Computed values

4H-silicon carbide, magnesium substituting for silicon next to vanadium substituting for silicon, 4H polytype, charge 0, spin 1/2, on the hexagonal site of Si and the quasi-cubic site of Si, about C1 symmetry, nucleus: Si with 4 C at 1.86 to 1.89 Å, 1.86 Å from the atom with the most spin by r²SCAN on HSE06 geometries (remark: the isotropic part lacks core polarization) => isotropic ²⁹Si hyperfine parameter A<sub>iso</sub> 23.2 MHz, ²⁹Si dipolar hyperfine coupling T (A∥ = a<sub>iso</sub> + 2T) 0.16 MHz
c-silicon, substitutional gold dopant next to an interstitial vanadium atom, charge +1, spin 1/2, about C2v symmetry, nucleus: Si with 4 Si at 2.34 to 2.36 Å, 4.81 Å from the atom with the most spin, mean of 2 alike by r²SCAN on HSE06 geometries (remark: the ground state is unsure; may be spin-contaminated; the isotropic part lacks core polarization) => isotropic ²⁹Si hyperfine parameter A<sub>iso</sub> -26.9 MHz, ²⁹Si dipolar hyperfine coupling T (A∥ = a<sub>iso</sub> + 2T) -1.97 MHz